With HISS, we obtain for Mg₅CaAs₄ in P3̄m1 a theoretical band-gap energy of 1.95 eV.